First-principles data

## Al3As2Bi (P3m1), at the lattice parameters of Al3As2Sb
PBEsol0 results
computed lowest direct bandgap: 1.178 eV